compound, space group, case, theory, lowest optical phonon at the zone centre (negative if imaginary) [cm⁻¹]
trigonal ordered Cd0.5Zn0.5Te, P3m1, (0001) in-plane biaxial strain of -0.8%, PBE, 33.80